Calculated properties

compound  theory  remark  energy change on adsorbing an isolated atom on the surface (negative if bound) [eV]
single adsorbed gold atom on (111)-oriented copper strained 1.5% in biaxial tension  RPBE  the same calculation in r2SCAN+rVV10 missed its lab check on metal adatoms  -2.471